First-principles data

Formula & Space group & Functional & Result \\
\hline
lithium thallium neptunium sulfide Li₂Tl₂NpS₄ & #12 & hybrid DFT (HSE06) & calculated band gap 1.95 eV \\
NaCrGe₂Cl₈ & #2 & r²SCAN+U+rVV10 & hole mass (at 22° from [1−11]) 1.9 m_e; hole mass (at 21° from [10−1]) 2.7 m_e; hole mass (at 11° from [111]) 7.1 m_e \\
rubidium thallium copper chloride RbTl₂CuCl₅ & #97 & r²SCAN+U+rVV10 & sizes of spin moments (with spin-orbit coupling, Cu) 0.54 μB \\
Li₁₀B₁₄O₂₅Cl₂ & #196 & r²SCAN shifted to the HSE06 gap & refractive index at long wavelengths 1.62; electronic permittivity 2.63; refractive index at 589 nm 1.63; Abbe number 91; onset of direct absorption at 1 per μm 8.37 eV; calculated onset above band gap 0.07 eV \\